Co2NiSi2Ti [Pmc2_1], 1/1 superlattice by r2SCAN => electronic density of states near the Fermi level (within about 0.4 eV) 0.690 states/eV per atom
CNNbTa [P3m1], 1/1 superlattice by LDA => electronic density of states near the Fermi level (within about 0.4 eV) 0.485 states/eV per atom
GeSiTiZr [P2_1], 2/2 superlattice by PBE => electronic density of states near the Fermi level (within about 0.4 eV) 0.396 states/eV per atom
HfMoCN [P-3m1], 4 + 4 superlattice by LDA => electronic density of states near the Fermi level (within about 0.4 eV) 0.553 states/eV per atom
NbS4W [P-6m2] by PBE+D3(BJ) (remark: doubtful) => electronic density of states near the Fermi level (within about 0.4 eV) 0.359 states/eV per atom
Ni2SeS [R3m], 2 + 2 superlattice by PBEsol => electronic density of states near the Fermi level (within about 0.4 eV) 0.539 states/eV per atom
AuGeNiPd [P3m1] by SCAN (remark: doubtful) => electronic density of states near the Fermi level (within about 0.4 eV) 0.617 states/eV per atom
AsNbPTa [Imm2], 3/3 superlattice by RPBE => electronic density of states near the Fermi level (within about 0.4 eV) 0.268 states/eV per atom
AgCuPdSn [Pmn21] by PBE => electronic density of states near the Fermi level (within about 0.4 eV) 0.354 states/eV per atom
CuI8In2Na [P3m1], 2/2 superlattice by PBE+D3(BJ) => electronic density of states near the Fermi level (within about 0.4 eV) 0.753 states/eV per atom, spin polarization near the Fermi level -3.98 %, maximum atom-resolved spin moment 0.114 μ_B
Co2Ge3Ni2Si [P1], 2/2 superlattice by LDA => electronic density of states near the Fermi level (within about 0.4 eV) 0.400 states/eV per atom
CuLiSb [P6_3mc] by PBEsol+D3(BJ) => electronic density of states near the Fermi level (within about 0.4 eV) 0.377 states/eV per atom